compound & symmetry & case & functional & remark & result & lab value \\
\hline
ordered AgCl$_{0.5}$Br$_{0.5}$ & Imma, no. 74 & (001) plane strained biaxially by +3.6% & PBE & - & maximum first-shell bond length around silver 2.979 Å; lattice strain Δd/d$_{0}$ of the (001) planes -4.641 % & - \\
Al$_{2}$GeSiO$_{7}$ & Cm, no. 8 & (001) plane strained biaxially by -0.5% & PBE & - & CBM effective mass 0.45 m_0 & - \\
Sn$_{2}$CaSrO$_{6}$ & P4/mmm, no. 123 & - & r2SCAN & - & volumetric mass density 5.784 g/cm³; nearest-neighbor distance averaged over all atoms 2.185 Å; unit-cell parameter a 4.045 Å; cell parameter along the c axis 8.089 Å; Ca-site bond length averaged over the 12 nearest neighbours 2.844 Å & - \\
ordered Sc$_{0.25}$In$_{0.75}$N & Cm, no. 8 & - & PBE & doubtful & direction-averaged hole mass m$_{h}$ (harmonic mean) 0.343 m_0 & - \\
Cr$_{3}$PO$_{7}$ & R3m, no. 160 & - & PBEsol & - & volumetric mass density 4.009 g/cm³; nearest-neighbor distance averaged over all atoms 1.718 Å; unit-cell parameter a 7.971 Å; cell parameter along the c axis 6.751 Å; Cr-site bond length averaged over the 4 nearest neighbours 1.893 Å & - \\
VNb$_{3}$Se$_{6}$ & P6$_{3}$22, no. 182 & +2.25% [1$\bar{1}$00] uniaxial strain & PBEsol & - & net magnetization 0.20 μB per atom & - \\
ordered Mo$_{0.5}$W$_{0.5}$O$_{3}$ & Amm2, no. 38 & - & LDA & - & theoretical direct band gap 1.371 eV & - \\
ordered TlCl$_{0.5}$I$_{0.5}$ & Amm2, no. 38 & (001) plane strained biaxially by -0.8% & rev-vdW-DF2 & - & volume 35.1 Å3/atom & - \\
Li2TaSe2 & P-4m2 & - & WC & - & theoretical band gap 0.00 eV & - \\
CdCsF₂I & Pmmm & - & TPSS & - & theoretical direct band gap 2.525 eV & - \\
Zn2SSe & R3m & - & PBEsol & - & volume 20.8 Å3/atom & - \\
rutile tin dioxide & - & - & PBEsol & - & volumetric mass density 6.807 g/cm³; nearest-neighbor distance averaged over all atoms 2.070 Å; unit-cell parameter a 4.778 Å; cell parameter along the c axis 3.221 Å; Sn-site bond length averaged over the 6 nearest neighbours 2.073 Å & density = 6.99 g/cm³ (cassiterite, gem-quality mineral), a = 4.736, c = 3.185 Å (rutile) \\